| Crystal | Symmetry | Case | Theory | Result |
|---|---|---|---|---|
| Ge2N2O | #139 | under 4.5 GPa | DFT (PBEsol) | unit-cell parameter a 3.641 Å; unit-cell edge length c 9.747 Å; volumetric mass density 4.864 g/cc; average nearest-neighbour interatomic distance 1.817 Å; ⟨d⟩ from the Ge site to its 5 NNs 1.909 Å |
| Ga2B3N3P2 | #8 | under 15 GPa | DFT (PBE) | unit-cell parameter a 9.639 Å; b 3.027 Å; unit-cell edge length c 7.442 Å; volumetric mass density 4.706 g/cc; average nearest-neighbour interatomic distance 1.696 Å; shortest N–neighbor distance in the first coordination shell 1.503 Å |